Simulation summary

We ran r2SCAN meta-GGA on an O atom (bonded to 3 In and 1 Zn; 2.43 Å from the defect) at an O vacancy holding one H (charge +1; as H on metal; the missing O was bonded to 3 In and 1 Zn; nearest metals In at 2.0 Å, In at 2.3 Å, In at 2.5 Å, Zn at 2.6 Å and Zn at 2.6 Å) in amorphous oxide of In and Zn in the atomic ratio 1:1 (remark: not checked against measurements; a learned potential made the glass; without the cell's charged background, about 0.2 eV higher per unit of positive charge; with the core hole its sign may differ) and found that its initial-state O 1s core-level shift (CLS) from the mean O binding energy in the defect-free film is 0.27 eV and its initial-state O 1s core-level shift (CLS) from the same atom's binding energy in the pristine structure is 0.17 eV.
When an O atom (bonded to 1 In and 2 Ga; 3.42 Å from the defect) (the lower in shift of 2 such) at interstitial H (charge +1; as a hydroxyl; nearest metals In at 2.6 Å, In at 2.7 Å, In at 2.7 Å, In at 3.0 Å and Ga at 3.0 Å) in amorphous In-Ga oxide (In:Ga = 1:1) is calculated with r2SCAN meta-GGA (remark: not checked against measurements; a learned potential made the glass; includes a lasting rearrangement of the glass; without the cell's charged background, about 0.2 eV higher per unit of positive charge; with the core hole its sign may differ), the initial-state O 1s core-level shift (CLS) from the mean O binding energy in the defect-free film is 0.03 eV and the initial-state O 1s core-level shift (CLS) from the same atom's binding energy in the pristine structure is -0.12 eV.